When ordered AgGaS1.5Te0.5 (C2) ((010) in-plane biaxial strain of -1.5%) is calculated with revPBE0, the calculated minimum direct band gap is 2.631 eV, the total energy per atom referenced to zero strain is 2.224 meV per atom and the avg. in-plane stress (+ = tension) is -0.986 GPa.

When Ca2RuH6 (Fm-3m) (in the unit cell of Sr2RuH6) is calculated with GW (G₀W₀@PBE), the calculated minimum direct band gap is 3.684 eV.

When ZrTiS4 (P-3m1) (-2.25% biaxial strain in the (0001) plane, other dimensions held) is calculated with r2SCAN+rVV10, the calculated minimum direct band gap is 0.689 eV.

We ran DD-r2SCANH on Rb3PSe4 (I-43m) (in the unit cell of Rb3SbSe4) and found that its calculated minimum direct band gap is 4.040 eV.